Calculated properties

1. methylated amorphous SiO2 with 2.8 Si-CH3/nm² and 1.4 OH/nm² (model of SiOCH), reaction Hhfac → hfac* + H* (by O-H scission, opening one of the surface's Si-O bonds; Hhfac = hexafluoroacetylacetone (enol)), 10 Pa gas pressure, 1.45 nm² cell: transition-state theory on optB88-vdW//r2SCAN+rVV10 (remark: r2SCAN+rVV10 missed its lab check on sticking probabilities; one patch of a glass that a learned potential made; the slab may have a lower form; with estimated vibrations) log10 of the forward rate constant from the adsorbed state (s⁻¹) at 250 °C -3.7
2. diamond cubic Si (space group Fd-3m), Zn on Si's site, neutral, 2 unpaired electrons: HSE06 (partly with r2SCAN force constants) + T-matrix and Boltzmann transport (remark: the same calculation in r2SCAN missed its lab check; leaves out scattering by the defect's spin or reorientation; rough, as its electronic state depends on the k-points) 300 K lattice thermal conductivity at a defect density of 1E17 cm-3 173 W/m-K, lattice thermal conductivity κL (300 K, 1e18 defects/cm³) 166 W/m-K, lattice thermal conductivity κl (300 K, 1e19 defects/cm³) 134 W/m-K, κ_latt(300 K) at a defect concentration of 1×10²⁰ cm⁻³ 70.7 W/m-K
3. bixbyite In2O3 (space group Ia-3), S on O's site, charge +1, spin 1/2, about C1 symmetry, nucleus: O with 4 In at 2.13 to 2.26 Å, 3.12 Å from the atom with the most spin: DFT-HSE06 (remark: this charge is never the stable one) p-orbital spin population in the atom's PAW sphere 0.039 electrons
4. isolated neutral Sn–Te diatomic system, lowest state found, E_int/Vnn, with Vnn the nuclear repulsion energy: scalar-relativistic r2SCAN (remark: not checked against measurements) screening function of the repulsive pair potential at 0.8 Å 0.0159, screening function of the repulsive pair potential at 0.9 Å 0.0114, screening function of the repulsive pair potential at 1 Å 0.00804, screening function of the repulsive pair potential at 1.1 Å 0.00564, screening function of the repulsive pair potential at 1.2 Å 0.00397, screening function of the repulsive pair potential at 1.3 Å 0.00281
5. SiH3(NiPr2) adsorbed on fluorinated monoclinic HfO2(001), with 7.6 bridging F per nm², coverage 0.95 per nm², intact: r2SCAN+rVV10 (remark: one of several forms of this termination; the surface is metastable, as it has a lower form) surface deformation energy 0.09 eV, distortion energy of the adsorbate, E_dist,ads 0.08 eV, interaction energy between the deformed adsorbate and the deformed surface -1.13 eV, non-local van der Waals contribution to the adsorption energy -0.47 eV
6. zinc-blende cadmium sulfide, H on the S site (HS), using elemental reference phases for the atomic chemical potentials: rev-vdW-DF2 with HSE06 band edges (remark: not checked against measurements) formation energy with the Fermi level at midgap 2.21 eV, most stable charge state with the Fermi level at midgap 1 e
7. gas-phase ion-pair formation e⁻ + SiH3(OPh) → SiH3⁺ + OPh⁻ + e⁻: B2GP-PLYP-D3(BJ)//ωB97X-D3(BJ) (remark: not checked against measurements) 0 K thermochemical limit for the reaction 9.73 eV
8. interstitial H in a non-crystalline In-Ga-Zn mixed oxide (In:Ga:Zn = 10:1:1 by moles of metal), avg. over sites: HSE06 (relaxed in HSE06) (remark: a learned potential made the glass; not checked against measurements; leaves out levels buried in the valence band, so may be too shallow; some of its traps are shallow in r2SCAN, and may ionise in a larger cell) filled Kohn-Sham defect level relative to the conduction band minimum (charge -1, as a hydroxyl beside two trapped electrons) -0.71 eV
9. W(110) surface reaction step N(CH3)2(s) + H2O(s) → HN(CH3)2(s) + OH(s), with (s) denoting an adsorbed surface species: harmonic transition-state theory on rev-vdW-DF2 (remark: this method missed its lab check on barriers) log10 of the forward rate coefficient in s⁻¹ per surface site at 200 °C, for unit coverages of the reactants 7.9, log10 of the forward rate coefficient in s⁻¹ per surface site at 300 °C, for unit coverages of the reactants 8.7, log10 of the forward rate coefficient in s⁻¹ per surface site at 400 °C, for unit coverages of the reactants 9.3, log10 of the backward rate constant in site⁻¹ s⁻¹ at 300 °C and unit coverages 5.0
10. F-doped Ir Σ5 (310)[001] symmetric tilt grain boundary (fcc), interstitial site of lowest energy, 1 impurity atom per 0.94 nm²: DFT-r2SCAN (remark: this method missed its lab check) energy of the segregated solute minus that of the solute on a substitutional site in bulk Ir -0.74 eV
11. a-InGaO (In:Ga = 1:1), In atom (bonded to 5 O and 1 H; to 6 O without the defect; 2.37 Å from the defect) at an O vacancy holding one H (charge +1; as H on metal; the missing O was bonded to 4 In; nearest metals In at 2.2 Å, In at 2.3 Å, In at 2.4 Å, In at 2.5 Å and In at 3.7 Å): HSE06 on r2SCAN geometries (remark: such values missed their lab check, which had only other elements; a learned potential made the glass) C_Q(¹¹⁵In) 299 MHz
12. substitutional Ta on the W site next to Se vacancy in freestanding 2H-WSe2 monolayer: DFT-HSE06 (remark: not checked against measurements) formation energy when neutral (from bcc Ta, bcc W and solid Se) 2.10 eV